Calculated properties

We ran r2SCAN+SOC on a W substitutional on Sc (W_{Sc}) in Ir1 Ru1 Sc1 Zr1 (No. 216) (1 in 8) and found that its D(E) averaged from about 0.4 eV below to about 0.4 eV above EF is 0.567 states/eV per atom.

We ran DFT-r2SCAN on Ga substituting for Au in Au12Ge (Im-3) (1 in 24) and found that its D(E) averaged from about 0.4 eV below to about 0.4 eV above EF is 0.308 states/eV per atom.